perovskite BaZrS3 in Pnma, (100) surface, 7.1 Å film | r2SCAN | ionization potential: 6.22 eV
InGaSb2 in No. 156, (11-20) surface, d_slab = 8.9 Å | HSEsol | ionization potential: 5.19 eV